Simulation summary

Within SevenNet-l3i5 (machine-learned potential), orthorhombic CoAg5 [Cmmm] (remark: not the ground state) is found to have a polycrystalline shear modulus in the Voigt-Reuss-Hill approximation of 35.25 GPa, a Hill-averaged Young's modulus of 96.31 GPa, a Poisson's ratio (Voigt–Reuss–Hill average) of 0.366, a polycrystalline longitudinal sound velocity of 4.138 km s⁻¹, a polycrystalline transverse sound velocity of 1.901 km s⁻¹ and an elastic Debye temperature θD of 248.1 K.
Within rev-vdW-DF2, TaZrSTe3 [P3m1] is found to have a V/N of 27.0 A^3/atom.
FeCo2Ni2 [R3m] was studied in r2SCAN meta-GGA, where its net spin moment equals 1.55 μ_B/atom.
tetragonal Ta8Ge [I4/mmm] was studied in AM05 (remark: doubtful: it includes the strain energy of another functional's geometry), where its E_f equals -0.06 eV atom⁻¹.
Within r2SCAN+D3(BJ), orthorhombic LiCaCl3 [Cmc21] (shear strain of +2.25% between the [001] and [010] directions) is found to have an E_strain of 0.489 meV per atom and a shear stress component of 0.337 GPa.
Cs2ScBr5 [P4/mmm] was studied in HSE12s (remark: doubtful), where its orientationally averaged effective hole mass (harmonic average) equals 1.363 m0.
trigonal UBi2O6 [P-3m1] was studied in r2SCAN meta-GGA (remark: without LO-TO splitting), where its maximum zone-center phonon frequency (no LO-TO splitting) equals 635 cm⁻¹.
Within r2SCAN+rVV10+SOC, triclinic Pb4Cd2O4BrCl3 [P1] ((010)-plane biaxial strain: -1.5%) is found to have an effective mass of electrons of 0.50 m0.
α-oxygen (-1% uniaxial strain parallel to [010]) was studied in r2SCAN+D3(BJ), where its maximum atom-resolved spin moment equals 0.659 Bohr magnetons, its E_strain equals 0.063 meV per atom and its tension-positive uniaxial stress equals -0.050 GPa.
tetragonal LiLuO2 [I41/amd] ((110) plane strained biaxially by +1.5%, remaining dimensions unchanged) was studied in r2SCAN meta-GGA, where its orientationally averaged effective hole mass (harmonic average) equals 1.043 m0, its E_strain equals 3.619 meV per atom and its average in-plane stress (tensile positive) equals 3.927 GPa.
Within HSEsol, rhombohedral Rh3Tl4 [R-3m] is found to have a calculated band gap of 0.00 eV.
Within SevenNet-0 (machine-learned potential), rhombohedral MgHf2C [R3m] is found to have an elastic stiffness coefficient c44 of 18.63 GPa and a Poisson's ratio (Voigt–Reuss–Hill average) of 0.336.
Within HSEsol, tetragonal TiAu4 [I4/m] ((001)-plane biaxial strain: +1%) (remark: doubtful: the average over energy may be far from the value at the Fermi level itself, and can even change the other way) is found to have a density of electronic states g(E) within roughly 0.2 eV on either side of the Fermi level of 0.296 states/eV per atom.
monoclinic Fe2Co7Pt3 [Cm] was studied in HSE06 hybrid DFT, where its calculated band gap equals 0.00 eV.
CuAgSbO3 [Pc] was studied in DFT (PBEsol), where its volumetric mass density equals 7.205 g/cm^3, its average nearest-neighbor distance ⟨dNN⟩ equals 1.987 angstrom, its lattice constant a equals 5.982 angstrom, its lattice parameter c equals 10.22 angstrom and its interaxial angle β in the conventional cell equals 119.3 °.
trigonal GaAs5Se6Te3 [P3m1] ((0001)-plane biaxial strain: +3%) was studied in r2SCAN+D3(BJ), where its lattice constant a equals 3.974 angstrom, its lattice parameter c equals 27.23 angstrom, its volumetric mass density equals 5.801 g/cm^3, its average nearest-neighbor distance ⟨dNN⟩ equals 2.715 angstrom, its smallest first-neighbour distance of tellurium equals 2.946 angstrom and its longest Te bond length in the first coordination shell equals 2.982 angstrom.